Simulation summary

HfTaMoC3 in C2/m, #12 by DFT (PBE) → mean density of states in a window of roughly ±0.4 eV centred on EF 0.389 states/eV per atom, total-energy difference E − E(ordered Imm2) -5.363 meV/atom
Al5BN3P3 in Cm, #8 by DFT (PBEsol) → mean density of states in a window of roughly ±0.4 eV centred on EF 0.072 states/eV per atom